tetragonal Co₂SiZn (P4/mmm, no. 123), (110) surface, no spin / DFT-PBEsol / γ_surf: 2.19 J m-2
Ca3Si2O7 (Ima2), (201) surface / DFT-r2SCAN (remark: may be polar) / γ_surf: 1.35 J m-2
triclinic AlAsGa₂Se₃ (P1, no. 1), (100) surface / DFT-r2SCAN / γ_surf: 0.45 J m-2
orthorhombic CeO₄Sr₂ (Pbam, no. 55), (101) surface / r2SCAN+rVV10 / γ_surf: 1.11 J m-2
orthorhombic Au₂BiCa₃ (Pnma, no. 62), (100) surface / r2SCAN+rVV10 / γ_surf: 0.82 J m-2
Tb3GaC (Pm-3m), (110) surface / DFT-r2SCAN / γ_surf: 1.19 J m-2
rhombohedral N₄Th₃ (R3̄m, no. 166), (0001) surface / DFT-r2SCAN / γ_surf: 1.10 J m-2
calcium-ferrite-type CaGa₂O₄, (100) surface / DFT-r2SCAN / γ_surf: 1.30 J m-2
Sc2Mo3O12 (Pbcn), (100) surface / DFT-r2SCAN / γ_surf: 0.37 J m-2
tetragonal Ga₃Mn₂ (P4/m, no. 83), (110) surface / DFT-r2SCAN / γ_surf: 1.16 J m-2
tetragonal Bi₂CdSi (I4̄2d, no. 122), (211) surface / r2SCAN+rVV10 / γ_surf: 0.53 J m-2
Cr3Si-type HgZr₃, (310) surface / DFT-r2SCAN / γ_surf: 1.90 J m-2
orthorhombic Al₂CoHf (Cmcm, no. 63), (170) surface, no spin / DFT-r2SCAN / γ_surf: 2.20 J m-2
tetragonal Co₂PbZr₂ (P4/mbm, no. 127), (100) surface / DFT-r2SCAN / γ_surf: 1.67 J m-2
TlSe-type InTe, (100) surface / r2SCAN+rVV10 / γ_surf: 0.30 J m-2
monoclinic In₅Rh₂ (C2/m, no. 12), (101̄) surface / r2SCAN+rVV10 / γ_surf: 1.09 J m-2
K6Si10O23 (Amm2), (100) surface / DFT-r2SCAN (remark: perhaps lowered by a distortion) / γ_surf: 0.82 J m-2
La4Al2O9 (P21/c), (001) surface / DFT-r2SCAN / γ_surf: 1.10 J m-2
AgSn4Se5 (I4/m), (001) surface / r2SCAN+rVV10 / γ_surf: 0.35 J m-2
tetragonal Cu₂O₂S₂Sr₂Zn (I4/mmm, no. 139), (105) surface / DFT-r2SCAN / γ_surf: 0.74 J m-2
orthorhombic Al₂ErO₆Y (Pmc2₁, no. 26), (010) surface / DFT-r2SCAN / γ_surf: 1.85 J m-2
orthorhombic In₃Mg₅ (Fmmm, no. 69), (012) surface / r2SCAN+rVV10 / γ_surf: 0.66 J m-2
orthorhombic Cu₄Pr₃Si₄ (Immm, no. 71), (013) surface / DFT-r2SCAN / γ_surf: 1.44 J m-2
tetragonal BaCuTe₂ (P4/nmm, no. 129), (113) surface / DFT-r2SCAN / γ_surf: 0.33 J m-2